DFT results

| formula | space group | case | theory | remark | isotropic component of the ¹⁷⁷Hf hyperfine tensor [MHz] | dipolar ¹⁷⁷Hf hyperfine coupling constant T (A∥ = a_iso + 2T) [MHz] |
|---|---|---|---|---|---|---|
| HfO₂ | Pca2₁ | vacancy-Si pair (VO–SiHf), charge -1, spin 1/2, on the O site with 3 Hf at a mean 2.10 Å, about C1 symmetry, nucleus: Hf with 6 O at 2.00 to 2.29 Å, 3.28 Å from the atom with the most spin | DD-PBE0 on HSE06 geometries | the electron may be partly the host's own; the isotropic part lacks core polarization | 40.2 | 3.82 |